Simulation summary

According to DD-r2SCAN, the titanium–vacancy complex (TiHf–VO) in m-hafnia (global-minimum configuration found for each charge state) (remark: not checked against measurements) has an algebraically smallest eigenvalue of Pij, the elastic dipole tensor, in the +2 charge state with EF at the valence-band edge (positive if the crystal expands) of -15.0 eV, a P2 (principal elastic dipole components ordered P1 ≤ P2 ≤ P3, positive = expansive), q = +2, EF = E_VBM of -5.5 eV and a largest elastic dipole eigenvalue at charge +2, Fermi energy at the valence-band maximum (positive if the lattice expands) of -0.5 eV.